Simulation summary

We ran PBEsol ΔSCF on HSE06 geometries on an O atom (bonded to 1 H at 1.01 Å, 1 Al at 1.88 Å and 2 Hf at 2.33 to 2.47 Å; bonded to the added H; 1.1 Å into the amorphous HfO2 from the interface) at interstitial H (charge +1; 0.7 Å into the amorphous HfO2 from the interface) in a stack of amorphous HfO2/amorphous Al2O3 heterostructure (remark: atoms' shifts narrowly missed their lab check; one small model of the interface; includes a wider rearrangement of the stack) and found that its core-level O 1s binding-energy shift (relative to the mean line inside the amorphous HfO2 without the defect) is 1.85 eV, its initial-state part of the O 1s shift (relative to the mean line inside the amorphous HfO2 without the defect) is 1.06 eV and its final-state (screening) part of the O 1s shift (relative to the mean line inside the amorphous HfO2 without the defect) is 0.79 eV.

We ran PBEsol ΔSCF on r2SCAN+rVV10 geometries on an O atom (in OH; bonded to H, and to C of the surface; accepting an H bond from O, donating an H bond to O) of reacted H2O (split into CH4O (with CH3 from the slab, with no bond to the surface) and H (on O)) on α-cristobalite SiO2(101) with 4.9 OCH3 per nm² (coverage 0.61 per nm²) (remark: not checked against measurements; other products may be lower) and found that its core-level O 1s binding-energy shift (relative to O bonded to 2 H in gaseous H2O) is -2.15 eV.

When an O atom (neighbours Ga at 1.88 Å (which has 5 O), Ga at 1.88 Å (4 O), In at 2.15 Å (6 O), Zn at 2.33 Å (5 O)) in amorphous 2:3:1 indium-gallium-zinc oxide (no defects, quench #6) is calculated with r2SCAN ΔSCF (remark: not checked against measurements; a learned potential made the glass), the core-level O 1s binding-energy shift (relative to its element's mean in the defect-free film) is 0.66 eV.

When an O atom (in CO2; bonded to C) of reacted CO2 (inserted into a surface Si-Si bond) on silicon (100) surface in the 2×1 reconstruction with one fluorine atom bonded to each dimer atom (θ = 0.85 nm⁻²) is calculated with HSE06 ΔSCF on r2SCAN+rVV10 geometries (remark: not checked against measurements; other products may be lower; less sure, as electrons probably drifted into a level that the hole pulls down), the core-level O 1s binding-energy shift (relative to O bonded to C in gaseous CO2) is -4.13 eV.